DFT results

At the LAK on r2SCAN geometries level, an O atom (bonded to 1 In and 2 Ga at 1.83 to 2.29 Å) in low-density amorphous InGaZnO4 (4.75 g/cm³) (pristine, quenched model 8) (remark: such values missed their lab check; a learned potential made the glass) shows a ¹⁷O C_Q of -4.68 MHz.